DFT results

Crystal & Space group & Case & Functional & Result \\
\hline
GeBi2Se2Te2 & R3m & sheet, 2 layers & DFT (LDA) & cleavage energy 0.38 J/m² \\
orthorhombic La3In8Pb & Pmmm, #47 & indium-site cadmium (site 3 of 5), with 12.5% cadmium & DFT (r2SCAN) & lattice constant a 4.769 Å; lattice constant b 4.831 Å; lattice constant c 14.25 Å; mean distance from the doped site to its 12 nearest neighbours 3.363 Å; change in volume per atom -0.306 % \\